First-principles data

HSE06 run on Sn2H2Cl4 (space group P21/c, #14) finished: calculated direct band gap = 4.362 eV, mh* (harmonic average over directions) = 1.863 mₑ
r2SCAN run on KScS2 (space group P63/mmc, #194) finished: calculated direct band gap = 2.914 eV
r2SCAN run on Sc3RuIr2Al3 (space group P-62m, #189), -2.4% uniaxial strain along [0001] finished: average lateral strain = 0.734 %
r2SCAN run on Mn3PtPdNi7 (space group Fmmm, #69) finished: net magnetic moment μ = 1.39 Bohr magnetons per atom
PET-OMat-S (machine-learned potential) run on Cs2LiNF6 (space group Fm-3m, #225), at 6 GPa finished: lowest zone-centre optic mode frequency (negative when imaginary) = -315.1 cm⁻¹
PBEsol run on Sc2ZnSb4 (space group P-4m2, #115), +1.6% biaxial strain in the (001) plane, other dimensions held (remark: doubtful) finished: strain energy = 6.101 meV/atom
HSE06 run on BeSe2 (space group C2/m, #12), at 2 GPa (remark: doubtful) finished: mean density of states in a window of roughly ±0.2 eV centred on EF = 0.066 states/eV per atom, ΔH relative to Pnnm = 98.71 meV/atom
PBEsol+DMFT run on Co4N (space group Pm-3m, #221), +2.25% biaxial strain in the (001) plane finished: maximum long-time d-shell magnetic moment in the paramagnetic phase = 1.769 μB, largest instantaneous d-shell moment m_inst = 1.934 μB